DFT results

We ran r2SCAN+rVV10 with HSE06 band edges on Fm-3m Au(100) on Cmce Ba2PdF6(111), fit 2 (remark: this method failed a lab check: a barrier's change between two metals on one substrate) and found that its Schottky barrier Φ_n is 2.29 eV and its Schottky barrier Φ_p is 1.73 eV. We ran r2SCAN+rVV10 with HSE06 band edges on a film of MoSi2(001) [I4/mmm] on Ba5Sb4(001) [Cmce] (remark: this method failed a lab check: a barrier's change between two metals on one substrate) and found that its Schottky barrier Φ_n is 0.482 eV and its Schottky barrier Φ_p is 0.232 eV. We ran r2SCAN+rVV10 with HSE06 band edges on a film of Ag2F(10-10) [P-3m1] on Tb2O2Te(103) [I4/mmm] (remark: this method failed a lab check: a barrier's change between two metals on one substrate; 4f levels left out) and found that its Schottky barrier Φ_n is 1.66 eV and its Schottky barrier Φ_p is 0.0998 eV. When a film of Pt(100) [Fm-3m] on Ag2ZnSiO4(010) [Pc] is calculated with r2SCAN+rVV10 with HSE06 band edges (remark: this method failed a lab check: a barrier's change between two metals on one substrate), the Schottky barrier Φ_n is 0.736 eV and the Schottky barrier Φ_p is 1.44 eV. When P63/mmc Ti2AlN(0001) on P63/mmc LiO(0001) is calculated with r2SCAN+rVV10 with HSE06 band edges (remark: this method failed a lab check: a barrier's change between two metals on one substrate), the Schottky barrier Φ_n is 3.19 eV and the Schottky barrier Φ_p is 1.17 eV. We ran r2SCAN+rVV10 with HSE06 band edges on Au(111) on a monoclinic tungsten trioxide-structured WO3(001) substrate and found that its Schottky barrier Φ_n is 0.493 eV. We ran r2SCAN+rVV10 with HSE06 band edges on a film of Al(110) [Fm-3m] on NdGaO3(001) [Pnma] (remark: this method failed a lab check: a barrier's change between two metals on one substrate; 4f levels left out) and found that its Schottky barrier Φ_n is 2.03 eV and its Schottky barrier Φ_p is 3.64 eV. We ran r2SCAN+rVV10 with HSE06 band edges on Pnma Ir2Si(010) on P63mc AlN(11-20) (remark: this method failed a lab check: a barrier's change between two metals on one substrate) and found that its Schottky barrier Φ_n is 2.93 eV and its Schottky barrier Φ_p is 2.72 eV. When a film of Nb3Ge(110) [Pm-3n] on Bi12SiO20(110) [I23] is calculated with r2SCAN+rVV10 with HSE06 band edges (remark: this method failed a lab check: a barrier's change between two metals on one substrate), the Schottky barrier Φ_n is 1.33 eV and the Schottky barrier Φ_p is 2.04 eV. When a film of Al(100) [Fm-3m] on KMgF3(100) [Pm-3m] is calculated with r2SCAN+rVV10 with HSE06 band edges (remark: this method failed a lab check: a barrier's change between two metals on one substrate), the Schottky barrier Φ_n is 4.19 eV and the Schottky barrier Φ_p is 5.61 eV. We ran r2SCAN+rVV10 with HSE06 band edges on CuPd(110) on BaWO4(001) (scheelite structure) and found that its Schottky barrier Φ_n is 2.41 eV. We ran r2SCAN+rVV10 with HSE06 band edges on a film of Al(110) [Fm-3m] on CaIn2P2(0001) [P63/mmc], coincidence cell 2 (remark: this method failed a lab check: a barrier's change between two metals on one substrate) and found that its Schottky barrier Φ_n is 1.09 eV and its Schottky barrier Φ_p is 0.0504 eV. When I4/mmm HfH2(101) on Fm-3m Ar(110) is calculated with r2SCAN+rVV10 with HSE06 band edges (remark: this method failed a lab check: a barrier's change between two metals on one substrate), the Schottky barrier Φ_n is 3.13 eV and the Schottky barrier Φ_p is 7.28 eV. When a film of PtSn(10-11) [P63/mmc] on TlErS2(0001) [R-3m] is calculated with r2SCAN+rVV10 with HSE06 band edges (remark: this method failed a lab check: a barrier's change between two metals on one substrate; 4f levels left out), the Schottky barrier Φ_n is 1.65 eV and the Schottky barrier Φ_p is 0.159 eV. We ran r2SCAN+rVV10 with HSE06 band edges on a film of ZrS(001) [P4/nmm] on RbSmSe2(11-20) [R-3m] (remark: this method failed a lab check: a barrier's change between two metals on one substrate; 4f levels left out) and found that its Schottky barrier Φ_n is 0.661 eV and its Schottky barrier Φ_p is 1.85 eV. We ran r2SCAN+rVV10 with HSE06 band edges on I41/amd Sn(101) on F-43m BAs(110), fit 3 (remark: this method failed a lab check: a barrier's change between two metals on one substrate) and found that its Schottky barrier Φ_n is 1.56 eV and its Schottky barrier Φ_p is 0.199 eV.